* alpha-Al2O3 in R-3c, substitutional C on the Al site (C_Al), most stable geometry for each charge state: r²SCAN (remark: the supercell may bias an open shell's anisotropy; not checked against measurements) lowest principal value of the elastic dipole (positive if it expands the crystal) (charge 0) -5.4 eV, middle principal value of the elastic dipole (positive if it expands the crystal) (charge 0) -5.4 eV, highest principal value of the elastic dipole (positive if it expands the crystal) (charge 0) 8.9 eV
* one Mn atom on free-standing monolayer 1T-TiS2 with two S vacancies, one in each face and as close as they can be: r2SCAN+rVV10 (remark: this method missed its lab check; includes a lasting relaxation of the sheet; the empty opening is metastable) binding energy (at its deepest site, against the free atom, positive if bound) 3.25 eV, energy relative to the free atom (at the transition state for passing through) -2.16 eV, energy relative to bulk Mn (at its deepest site) 0.20 eV, energy relative to bulk Mn (at the transition state for passing through) 1.29 eV, energy relative to an adatom on the pristine sheet (at its deepest site) 0.30 eV, energy relative to an adatom on the pristine sheet (at the transition state for passing through) 1.39 eV
* wurtzite GaN with Mg on 16.7% of the cation sites and Zr on 16.7% of the cation sites, (0001) film at +2% biaxial strain, one quasi-random Ga32Mg8Zr8N48 cell: r2SCAN+rVV10 effective coordination number of Ga 3.9, mean bond length of Ga 1.972 Å, effective coordination number of Mg 4.0, mean bond length of Mg 2.087 Å, effective coordination number of Zr 4.0, mean bond length of Zr 2.080 Å
* reduced-density amorphous InGaZnO4 (ρ = 5.24 g cm⁻³), O atom (bonded to 3 In and 1 Ga; 3.53 Å from the defect) at interstitial H (charge +1; as a hydroxyl; nearest metals Ga at 2.5 Å, Zn at 2.7 Å, In at 2.9 Å, Ga at 3.0 Å and In at 3.0 Å): LAK on r2SCAN geometries (remark: such values missed their lab check; a learned potential made the glass) quadrupole coupling C_Q of ¹⁷O -2.47 MHz
* fourth transition state in the aqueous cleavage of the Si-N bond of Si(NH2)3-N(SiH3)2 (a cluster model of silicon nitride) by H3PO4 with H3O⁺, 3 further explicit waters, etchant at 1 mol/L, its parts already together, associative path; at this point: H transfer: ωB97M-V/SMD//B3LYP-D4 Si-N Wiberg bond order (bond to the leaving group) 0.65, intrinsic atomic orbital charge on the central Si 1.70 e, intrinsic atomic orbital charge on the leaving N -1.32 e
* Cu2Al3 in P-3m1, Al vacancy (V_Al): GGA-PBEsol (remark: the same calculation in r2SCAN missed its lab check on diffusion in compounds; its lowest form is Cu vacancy plus Cu on Al's site) migration barrier (in the basal plane) 0.93 eV, activation energy of diffusion, formation plus migration (in the basal plane, stoichiometric crystal at 300 °C) 1.16 eV, migration barrier counted from the lowest metastable state on its path (in the basal plane) 0.63 eV, migration barrier (along c) 0.95 eV, activation energy of diffusion, formation plus migration (along c, stoichiometric crystal at 300 °C) 1.18 eV, migration barrier counted from the lowest metastable state on its path (along c) 0.65 eV
* Cu2O(100) with 5.6 bridging OH per 100 Å² (model for the native oxide on copper), reaction Ru(EtCp)2 → C14H17Ru* + H* (by C-H scission, and then H2O leaves to the gas; Ru(EtCp)2 = bis(ethylcyclopentadienyl)ruthenium) at a full inhibitor layer of acetylacetone (enol) (bound by Hacac + OH* → C5H7O2* + H2O; 2.8 per nm²), surface cell area 1.43 nm², p = 10 Pa: transition-state theory on r2SCAN+rVV10 (remark: not checked against measurements; with estimated vibrations) log10 of the rate constant of desorption of the gaseous product in s⁻¹ (250 °C) 1.8, log10 of the forward rate per site in s⁻¹, ignoring the reverse reaction (250 °C) -20.9
* amorphous oxide of Ga and Zn in the atomic ratio 1:2, O atom (bonded to 3 Zn; 2.73 Å from the defect) at an O vacancy holding two H (charge +2; as one H on metal and a hydroxyl; the missing O was bonded to 1 Ga and 3 Zn; nearest metals Ga at 1.9 Å, Zn at 1.9 Å, Zn at 2.1 Å, Zn at 2.8 Å and Zn at 3.3 Å): HSE06 on r2SCAN geometries (remark: such values missed their lab check; a learned potential made the glass) quadrupole coupling C_Q of ¹⁷O 5.04 MHz